First-principles data

Ca16Hf15TeO48 (No. 1) / r2SCAN meta-GGA / Debye sound velocity 4.12 km/s / maximum speed of sound in any direction 6.82 km/s / lowest elastic wave velocity along any direction 3.51 km/s / acoustic impedance Z (polycrystal) 44.7 MRayl / amorphous limit of the lattice thermal conductivity at 300 K from the Cahill model 1.18 W/(m K)
CsAsSeS5 (Pmn21) / r2SCAN+rVV10 / Debye sound velocity 1.21 km/s / maximum speed of sound in any direction 2.53 km/s / lowest elastic wave velocity along any direction 0.58 km/s / acoustic impedance Z (polycrystal) 7.4 MRayl / amorphous limit of the lattice thermal conductivity at 300 K from the Cahill model 0.26 W/(m K)
GdIn31O48 (No. 148) / r2SCAN meta-GGA / Debye sound velocity 3.36 km/s / maximum speed of sound in any direction 6.00 km/s / lowest elastic wave velocity along any direction 2.96 km/s / acoustic impedance Z (polycrystal) 42.2 MRayl / amorphous limit of the lattice thermal conductivity at 300 K from the Cahill model 1.03 W/(m K)